Simulation summary

Q: What does PBE0-D3(BJ)//ωB97X-D3(BJ) give for the gas-phase abstraction ZnCl2 + SiCl3 → ZnCl + SiCl4 (remark: the same calculation in ωB97M-V missed its lab check on activation energies)?
A: The doublet TS enthalpy relative to isolated reactants (T = 298 K) is 5.6 kJ/mol.

Task: estimate the PBE0-D3(BJ)//ωB97M-V result for the gas-phase reaction AlH2I → AlH + HI (remark: the same calculation in ωB97M-V missed its lab check on main-group barriers; the saddle lies below the separated products).
Answer: activation enthalpy ΔH‡ at 298 K, one step 236.2 kJ/mol

Task: estimate the r2SCAN-D4//ωB97M-V result for the gas-phase reaction Pb(OiPr)4 → Pb(OH)(OiPr)3 + propene (remark: not checked against measurements).
Answer: ΔH‡_298K for a single step 222.5 kJ/mol

Q: What does PBE0-D3(BJ)//ωB97X-D3(BJ) give for Nb(N(CH<sub>3</sub>)<sub>2</sub>)5 + SiH<sub>4</sub> → Nb(N(CH<sub>3</sub>)<sub>2</sub>)4(SiH<sub>3</sub>) + HN(CH<sub>3</sub>)<sub>2</sub> (silylation, gas phase) (remark: not checked against measurements)?
A: The ΔH‡ (298 K, singlet path, vs. separated reactants) is 108.4 kJ/mol.

Q: What does PBE0-D3(BJ)//ωB97X-D3(BJ) (ωB97X-V for some structures) give for the gas-phase reaction between WOCl<sub>4</sub> and CH<sub>3</sub>OH yielding the addition product W(CH<sub>3</sub>O)(OH)Cl<sub>4</sub> (remark: not checked against measurements)?
A: The ΔH‡ (298 K, singlet path, vs. separated reactants) is 55.2 kJ/mol.

Task: estimate the CCSD(T)//PBE0-D3(BJ) result for the gas-phase reaction SbH2(nPr) → SbH + C3H8 (remark: not checked against measurements; the products need a change of spin).
Answer: ΔH‡_298K for a single step 178.2 kJ/mol

Q: What does PBE0-D3(BJ) give for the gas-phase reaction CrO2(OiPr)2 → CrO2H(OiPr) + Me2CO (remark: not checked against measurements)?
A: The ΔH‡_298K for a single step is 192.3 kJ/mol and the single-step entropy of the transition state relative to the reactants at 298 K and 1 bar is 7 J/(mol K).

Q: What does ωB97M(2)//PBE0-D3(BJ) give for the gas-phase reaction CrCp2 + NH3 → CrCp(NH2) + CpH (remark: not checked against measurements; a ground state's spin is unsure; the products need a change of spin; the barrier from the reactants' complex may be much higher)?
A: The one-step activation enthalpy at 298 K relative to the separated reactants is 184.5 kJ/mol.

Q: What does ωB97M-V//ωB97X-D3(BJ) give for the gas-phase silylation TiI4 + SiH2Cl2 → Ti(SiHCl2)I3 + HI (remark: not checked against measurements)?
A: The ΔH‡ (298 K, singlet path, vs. separated reactants) is 183.4 kJ/mol.

Q: What does PW6B95-D3(BJ)//ωB97X-D3(BJ) give for the abstraction reaction SiHCl<sub>3</sub> + SiCl<sub>3</sub> → SiHCl<sub>2</sub> + SiCl<sub>4</sub> in the gas phase (remark: the same calculation in ωB97M-V missed its lab check on activation energies)?
A: The doublet TS enthalpy relative to isolated reactants (T = 298 K) is 64.7 kJ/mol.

Task: estimate the ωB97M-V//ωB97X-D3(BJ) result for the gas-phase ligand-exchange reaction MoO<sub>2</sub>Br<sub>2</sub> + SiH<sub>2</sub>Cl<sub>2</sub> → MoO<sub>2</sub>BrCl + SiH<sub>2</sub>BrCl (remark: not checked against measurements).
Answer: ΔH‡ (298 K, singlet path, vs. separated reactants) 102.9 kJ/mol

Task: estimate the ωB97M-V//PBE0-D3(BJ) result for the gas-phase reaction Y(NHMe)3 → YH(NHMe)2 + HN=CH2 (remark: not checked against measurements; the saddle lies below the separated products).
Answer: ΔH‡_298K for a single step 113.8 kJ/mol, G<sub>TS</sub> − G<sub>reactants</sub> at 298 K and 1 bar, single step 115 kJ/mol, G<sub>TS</sub> − G<sub>reactants</sub> at 500 K and 1 bar, single step 116 kJ/mol and G<sub>TS</sub> − G<sub>reactants</sub> at 700 K and 1 bar, single step 116 kJ/mol